Calculated properties

r2SCAN+rVV10 predicts that amorphous Zn66Sn34 oxide (remark: a learned potential made the glass) has a volumetric mass density of 6.143 g/cm³, a Young's modulus of 116 GPa, a ⟨CN_cation⟩ of 4.87, an avg. bond length of 2.028 Å and an energy of formation of -1.66 eV atom⁻¹.

r2SCAN meta-GGA gives Co–Fe–Nb–B amorphous alloy (61 at.% Co, 20 at.% Fe, 13 at.% Nb and 6 at.% B) (remark: a learned potential made the glass) a volumetric mass density of 8.486 g/cm³, a mean coordination number (MCN) of 12.4, an avg. bond length of 2.559 Å and an energy of formation of 0.0502 eV atom⁻¹.

r2SCAN meta-GGA gives Co–P amorphous alloy (86 at.% Co and 14 at.% P) (remark: a learned potential made the glass) a volumetric mass density of 8.361 g/cm³, a mean coordination number (MCN) of 12.3, an avg. bond length of 2.493 Å and an energy of formation of -0.0357 eV atom⁻¹.

r2SCAN+rVV10 gives a-GeTaTiOx (Ge:Ta:Ti = 70:15:15) (remark: a learned potential made the glass) a volumetric mass density of 4.398 g/cm³, a Young's modulus of 58.1 GPa, a ⟨CN_cation⟩ of 4.43, an avg. bond length of 1.801 Å and an energy of formation of -2.15 eV atom⁻¹.

r2SCAN meta-GGA predicts that Fe–P amorphous alloy (83 at.% Fe and 17 at.% P) (remark: a learned potential made the glass) has a volumetric mass density of 7.198 g/cm³, a mean coordination number (MCN) of 12.4, an avg. bond length of 2.574 Å and an energy of formation of -0.0738 eV atom⁻¹.

r2SCAN+rVV10 gives a-LaZrOx (La:Zr = 59:41) (remark: a learned potential made the glass) a volumetric mass density of 5.931 g/cm³, a Young's modulus of 102 GPa, a ⟨CN_cation⟩ of 6.53, an avg. bond length of 2.342 Å and an energy of formation of -3.72 eV atom⁻¹.

r2SCAN+rVV10 gives a-SnZnHfOx (Sn:Zn:Hf = 65:18:17) (remark: a learned potential made the glass) a volumetric mass density of 6.939 g/cm³, a Young's modulus of 129 GPa, a ⟨CN_cation⟩ of 5.68, an avg. bond length of 2.065 Å and an energy of formation of -2.07 eV atom⁻¹.

a learned potential gives a-Si-Y-O-N (cation ratio Si:Y = 89:11, N/(N+O) = 0.12) a volumetric mass density of 2.631 g/cm³, a number density (ρN) of 70.53 atoms/nm³ and a ⟨CN_cation⟩ of 4.219.

r2SCAN+rVV10 gives a-AsTe (atomic ratio As:Te = 10:90) (remark: a learned potential made the glass) a volumetric mass density of 5.656 g/cm³, a Young's modulus of 19.0 GPa and an energy of formation of 0.127 eV atom⁻¹.

r2SCAN+rVV10 predicts that a-Ge–Te–Se (5 at.% Ge, 55 at.% Te and 40 at.% Se) (remark: a learned potential made the glass) has a volumetric mass density of 5.211 g/cm³, a Young's modulus of 17.7 GPa, a mean coordination number (MCN) of 2.27, an avg. bond length of 2.635 Å and an energy of formation of 0.0598 eV atom⁻¹.

r2SCAN+rVV10 gives a-HfZrLaOx (Hf:Zr:La = 52:31:17) (remark: a learned potential made the glass) a volumetric mass density of 7.634 g/cm³, a Young's modulus of 126 GPa, a ⟨CN_cation⟩ of 6.58, an avg. bond length of 2.194 Å and an energy of formation of -3.73 eV atom⁻¹.

r2SCAN+rVV10 predicts that amorphous Hf68Si32 oxide (remark: a learned potential made the glass) has a volumetric mass density of 7.029 g/cm³, a Young's modulus of 119 GPa, a ⟨CN_cation⟩ of 5.50, an avg. bond length of 1.988 Å and an energy of formation of -3.45 eV atom⁻¹.

r2SCAN+rVV10 predicts that a-In–As–Te–Se (14 at.% In, 5 at.% As, 9 at.% Te and 72 at.% Se) (remark: a learned potential made the glass) has a volumetric mass density of 4.947 g/cm³, a Young's modulus of 20.8 GPa, a mean coordination number (MCN) of 2.73, an avg. bond length of 2.582 Å and an energy of formation of -0.150 eV atom⁻¹.

r2SCAN+rVV10 gives a-SrTaHfOx (Sr:Ta:Hf = 40:38:22) (remark: a learned potential made the glass) a volumetric mass density of 6.858 g/cm³, a Young's modulus of 76.0 GPa, a ⟨CN_cation⟩ of 6.27, an avg. bond length of 2.275 Å and an energy of formation of -3.35 eV atom⁻¹.

r2SCAN+rVV10 predicts that amorphous Zr46Hf31Ta23 oxide (remark: a learned potential made the glass) has a volumetric mass density of 7.357 g/cm³, a Young's modulus of 131 GPa, a ⟨CN_cation⟩ of 6.40, an avg. bond length of 2.097 Å and an energy of formation of -3.52 eV atom⁻¹.

a learned potential gives a-As–Te–Se (40 at.% As, 49.2 at.% Te and 10.8 at.% Se) a volumetric mass density of 5.219 g/cm³, a number density (ρN) of 31.03 atoms/nm³ and an average CN of 2.517.

r2SCAN+rVV10 predicts that a-SiAlYOx (Si:Al:Y = 62:22:16) (remark: a learned potential made the glass) has a volumetric mass density of 2.917 g/cm³, a Young's modulus of 81.2 GPa, a ⟨CN_cation⟩ of 4.43, an avg. bond length of 1.820 Å and an energy of formation of -3.15 eV atom⁻¹.

r2SCAN+rVV10 predicts that a-As–Te–Se (23 at.% As, 41 at.% Te and 36 at.% Se) (remark: a learned potential made the glass) has a volumetric mass density of 5.037 g/cm³, a Young's modulus of 17.0 GPa, a mean coordination number (MCN) of 2.32, an avg. bond length of 2.585 Å and an energy of formation of 0.0497 eV atom⁻¹.

r2SCAN+rVV10 gives amorphous Ti69Ga23Ta8 oxide (remark: a learned potential made the glass) a volumetric mass density of 4.571 g/cm³, a Young's modulus of 117 GPa, a ⟨CN_cation⟩ of 5.33, an avg. bond length of 1.931 Å and an energy of formation of -3.01 eV atom⁻¹.

r2SCAN+rVV10 predicts that a-InZnGaSnOx (In:Zn:Ga:Sn = 65:18:11:6) (remark: a learned potential made the glass) has a volumetric mass density of 6.542 g/cm³, a Young's modulus of 109 GPa, a ⟨CN_cation⟩ of 5.25, an avg. bond length of 2.102 Å and an energy of formation of -1.77 eV atom⁻¹.

r2SCAN+rVV10 predicts that amorphous Ge34As8Te58 (remark: a learned potential made the glass) has a volumetric mass density of 5.354 g/cm³, a Young's modulus of 21.3 GPa, a mean coordination number (MCN) of 2.76, an avg. bond length of 2.671 Å and an energy of formation of 0.0674 eV atom⁻¹.

r2SCAN+rVV10 predicts that a-ZrTaTiHfOx (Zr:Ta:Ti:Hf = 30:29:21:20) (remark: a learned potential made the glass) has a volumetric mass density of 6.662 g/cm³, a Young's modulus of 122 GPa, a ⟨CN_cation⟩ of 6.07, an avg. bond length of 2.046 Å and an energy of formation of -3.39 eV atom⁻¹.

r2SCAN+rVV10 predicts that a-AlBaSiLaOx (Al:Ba:Si:La = 38:24:21:17) (remark: a learned potential made the glass) has a volumetric mass density of 4.243 g/cm³, a Young's modulus of 68.4 GPa, a ⟨CN_cation⟩ of 5.39, an avg. bond length of 2.260 Å and an energy of formation of -3.32 eV atom⁻¹.

r2SCAN+rVV10 predicts that a-As–Sb–Se (7 at.% As, 9 at.% Sb and 84 at.% Se) (remark: a learned potential made the glass) has a volumetric mass density of 4.449 g/cm³, a Young's modulus of 12.3 GPa, an avg. bond length of 2.446 Å and an energy of formation of 0.0159 eV atom⁻¹.